Computed values

According to a learned potential, quasi-harmonic to first order, on a structure that the potential relaxed and DFT didn't, CrGeO₄ [I4₁md] has an axial thermal expansivity (1/c)(dc/dT) at 300 K from an ML potential of 1.8 10⁻⁶/K. Measurements on NiO (Fm-3m) find a linear thermal expansion coefficient of 14 10⁻⁶/K. At the a learned potential, quasi-harmonic to first order, on a structure that the potential relaxed and DFT didn't level, NiO (nickel oxide) [Fm-3m] shows an axial thermal expansivity (1/c)(dc/dT) at 300 K from an ML potential of 9.4 10⁻⁶/K. According to a learned potential, quasi-harmonic to first order, on a structure that the potential relaxed and DFT didn't, FeCo4Ga [P3m1] has an axial thermal expansivity (1/c)(dc/dT) at 300 K from an ML potential of 10.6 10⁻⁶/K.